cassiterite (SnO2), defect pair of N replacing O and interstitial H, charge 0
functional: r²SCAN
Sn Bader charge averaged over 3 atoms located 2.2 Å from the center of the defect: 2.52 e
O Bader charge averaged over 2 atoms located 2.5 Å from the center of the defect: -1.29 e
O Bader charge averaged over 3 atoms located 2.7 Å from the center of the defect: -1.29 e
net Bader charge of one oxygen atom located 2.8 Å from the centre of the defect: -1.29 e
net Bader charge of one tin atom located 3.1 Å from the centre of the defect: 2.56 e
O Bader charge averaged over 2 atoms located 3.3 Å from the center of the defect: -1.29 e

AlAs (space group F-43m), Sn on As's site at the intrinsic stacking fault on (111), charge -1
functional: r²SCAN
tin Bader net charge at the nearest site to the fault plane: -2.12 e
nearest-neighbor distance of Sn on the site nearest the fault plane: 2.559 Å
QTAIM charge of Sn at a site remote from the fault: -2.13 e
shortest bond length of Sn in the bulk-like region away from the fault: 2.555 Å

Sn interstitial in carbon-doped oxide (SiCOH) with CH3:Si = 2:3, charge 0, mean over cells
functional: r²SCAN
remark: the glass is a bond-switching model
Bader charge of Sn at the start of migration: 1.07 e
M_tot (initial state of migration): 0 Bohr magnetons
distance between Sn and the closest neighboring atom in the initial configuration for migration: 1.76 Å
E_strain of the glass (initial state of migration): 6.08 eV

individual Sn atom on a free-standing 1H-MoTe2 monolayer in which O occupies one Te site of the upper Te plane, where it lands from above
functional: r2SCAN+rVV10
QTAIM charge of Sn: 0.76 e
atomic moment of tin by Hirshfeld analysis: 0.34 Bohr magnetons
total magnetic moment: 2 Bohr magnetons
minimum Sn–O distance: 2.14 Å
minimum Sn–Mo distance: 3.07 Å

single Sn atom on freestanding 1H-WSe2 monolayer with two adjacent Se vacancies in the top Se layer, where it lands from below
functional: r2SCAN+rVV10
QTAIM charge of Sn: 0.89 e
atomic moment of tin by Hirshfeld analysis: 0.00 Bohr magnetons
total magnetic moment: 0 Bohr magnetons
minimum Sn–Se distance: 2.65 Å
minimum Sn–W distance: 3.31 Å

SiC (space group F-43m, #216), Sn_Si at the (111) intrinsic stacking fault, charge 0
functional: r2SCAN (VASP)
tin Bader net charge at the nearest site to the fault plane: 1.6 e
distance from Sn on the site closest to the fault plane to its nearest C neighbor: 2.090 Å
off-center displacement of Sn at the site closest to the fault plane: 0.01 Å
QTAIM charge of Sn at a site remote from the fault: 1.5 e
minimum Sn–C distance far from the fault plane: 2.087 Å
distance of the Sn atom from its ideal site in the bulk-like region far from the fault: 0.00 Å

an extra Sn atom in hydrogenated amorphous silicon nitride (SiN:H) with 20% H, charge +1, mean over cells' lowest sites
functional: r²SCAN
remark: the glass is a bond-switching model; the guest binds to a flaw of the glass in some cells
QTAIM charge of Sn: 0.73 e
total magnetic moment: 1 Bohr magnetons

one Sn atom on free-standing monolayer 1T-HfSe2 with one Se vacancy in the upper face, where it lands from above
functional: r2SCAN+rVV10
QTAIM charge of Sn: 0.25 e
minimum Sn–Se distance: 2.86 Å
minimum Sn–Hf distance: 3.27 Å

ZrN (space group Fm-3m, #225), vacancy-mediated Sn diffusion, on N's site, paired with a vacancy of N
functional: r²SCAN
Bader charge of Sn in the lowest-energy configuration: -1.36 e
magnetic moment of Sn in the lowest-energy state: 0.0 Bohr magnetons
defect relaxation volume in the ground state: 22.4 Å³
shortest Sn-Zr distance in the lowest-energy state: 2.55 Å
shortest Sn-N distance in the lowest-energy state: 3.27 Å

wurtzite ZnO (space group P6_3mc, #186), defect pair of Li replacing Zn and Sn replacing Zn, charge +1, atom: Sn with 5 O at 1.97 to 2.15 Å, part of the defect
functional: r²SCAN
ground-state Bader charge of Sn: 2.39 e

single Sn atom on free-standing ML 1H-MoS2 with one empty S column, where it lands
functional: r2SCAN+rVV10
QTAIM charge of Sn: 0.51 e
atomic moment of tin by Hirshfeld analysis: 0.28 Bohr magnetons
total magnetic moment: 2 Bohr magnetons
minimum Sn–Mo distance: 2.96 Å

monoclinic HfO2, defect pair of Sn replacing Hf and a vacancy on the O sublattice, charge 0, on the O site with 3 Hf at 2.04 to 2.14 Å, atom: Sn with 5 O at 2.12 to 2.38 Å, part of the defect
functional: r²SCAN
ground-state Bader charge of Sn: 1.48 e